Compound; Symmetry; Functional; Result
Sr2SnRuO6; Fm-3m; r2SCAN meta-GGA; DOS at the Fermi level (SOC included) 0.09 per eV per atom
Ce2AgO2S2; P-3m1; r2SCAN meta-GGA; "imaginary dielectric function ε_2 (interband only) at 0.5 eV 2.5; imaginary dielectric function ε_2 (interband only) at 0.75 eV 0.58; imaginary dielectric function ε_2 (interband only) at 1 eV 0.46; imaginary dielectric function ε_2 (interband only) at 1.25 eV 0.34; imaginary dielectric function ε_2 (interband only) at 1.5 eV 0.04; imaginary dielectric function ε_2 (interband only) at 2 eV 0.57"